| formula | symmetry | case | method | cell volume per atom [Å3/atom] |
|---|---|---|---|---|
| Sc2S3 | C2/m | - | HSE06 | 21 |
| In2Mn | No. 123 | - | HSE06 | 24 |
| CuNiRhZr | No. 47 | - | HSEsol | 14 |
| Al3Cu3Ni2 | No. 189 | - | optB88-vdW | 13 |
| B2MgS4 | No. 87 | - | r2SCAN | 17 |
| YScO4 | Cm | at 3 GPa | PBEsol | 11 |
| BrLaPt | No. 164 | - | PET-OMat-S+D3(BJ) (machine-learned potential) | 29 |
| CaZnP | C2/m | +3% uniaxial strain along [010] | PET-MAD-S 1.6+D3(BJ) (machine-learned potential) | 21 |
| Cs2ZnSiTe4 | I-42m | - | LDA | 34 |
| AgAl2Ru3Ti2 | No. 119 | - | r2SCAN+SOC | 14 |
| Cd2Sn2BiAs3 | C2 | - | PET-OMat-S+D3(BJ) (machine-learned potential) | 30 |
| F6NO2Pt | No. 65 | under 4.5 GPa pressure | r2SCAN+D3(BJ) | 11 |